sphalerite-structure AlN:(Ga,Gd) with 16.7 at.% Ga and 16.7 at.% Gd relative to all cations, stress-free, one quasi-random Al32Ga8Gd8N48 cell / DFT-LDA (remark: not checked against measurements) / a lattice parameter 4.505 Å